First-principles data

compound, system, method, remark, non-dissociative adsorption energy (negative if bound) [eV]
amorphous SiO2 with 4.1 OH/nm², "phenylphosphonic acid adsorbed, 1.45 nm² cell", rev-vdW-DF2//r2SCAN+rVV10, not checked against measurements; one patch of a glass that a learned potential made; the slab has a lower form, -1.58